Computed values

Q: What does r2SCAN meta-GGA give for the H-decorated V_O near the interface between amorphous SiO2 and the (-201) face of β-Ga2O3 (1.0 Å from interface 1 on the β-Ga2O3 side) (remark: one site in one model; the passivant doesn't stay bonded at the defect; an unsure charge correction; its depth differs with its charge; the same calculation in HSE06 missed its lab check)?
A: The (+3/+1) defect level above E_V of β-Ga2O3 is 1.90 eV.

Task: estimate the HISS result for a Ga vacancy near the interface of amorphous Al2O3 on β-Ga2O3(-201) (2.3 Å from interface 1 on the β-Ga2O3 side) (remark: one site in one model; a metastable level in HSE06; includes a wider rearrangement of the stack; the same calculation in HSE06 missed its lab check).
Answer: (+1/0) defect level above E_V of β-Ga2O3 2.31 eV and (0/-1) defect level above E_V of β-Ga2O3 1.74 eV